amorphous InGaZnO4 (cooled at 3 K/ps), Ga atom (bonded to 4 O at 1.80 to 1.94 Å), defect-free, quenched sample 2 by r2SCAN with semicore states (remark: such values missed their lab check; a learned potential made the glass) → ⁷¹Ga QCC (C_Q) 20.5 MHz